Formula & Symmetry & Functional & Plasma frequency [eV] & Rms Fermi velocity [×10⁵ m/s] & Resistivity times mean free path [×10⁻¹⁶ Ω m²] & Lowest plasma frequency [eV] & Highest plasma frequency [eV] & Resistivity times mean free path along best axis [×10⁻¹⁶ Ω m²] \\
\hline
Ti3AuC & P2_1/m, #11 & r²SCAN & 2.37 & 2.29 & 21.6 & 1.40 & 3.35 & 11.6 \\
Ca5Si4 & C2/m, #12 & r²SCAN & 1.70 & 2.86 & 53.6 & 1.07 & 2.20 & 34.7 \\
VFePd4 & Pmmm, #47 & r²SCAN & 4.37 & 3.94 & 11.3 & 2.84 & 5.68 & 7.13 \\
Cs3Ce3SnS8 & R-3m, #166 & r2SCAN+rVV10 & 1.18 & 1.23 & 126 & 0.22 & 1.43 & 85.1 \\
PrMn4Al8 & I4/mmm, #139 & r²SCAN & 2.60 & 3.59 & 27.4 & 2.42 & 2.93 & 21.5 \\
Sr2InGe & P2_1/m, #11 & r²SCAN & 2.02 & 3.26 & 42.1 & 1.10 & 2.68 & 26.3 \\
MgAu11 & Cmmm & r²SCAN & 7.29 & 11.3 & 10.9 & 7.05 & 7.43 & 10.6 \\
Au4In3Si & Pmm2, #25 & r²SCAN & 6.28 & 10.1 & 13.1 & 5.08 & 6.82 & 11.2 \\
MnAl & Pmma, #51 & r²SCAN & 2.28 & 2.76 & 28.4 & 2.24 & 2.35 & 27.6 \\
La3Cu2Sn7 & Cmmm, #65 & r²SCAN & 3.65 & 5.60 & 23.1 & 2.74 & 4.11 & 18.8 \\
Sc2RuAl & P4/mmm, #123 & r²SCAN & 4.53 & 6.10 & 15.4 & 4.28 & 4.98 & 13.7 \\
LiSr4Tl3 & R-3m & r²SCAN & 3.07 & 5.13 & 28.0 & 3.02 & 3.17 & 26.1 \\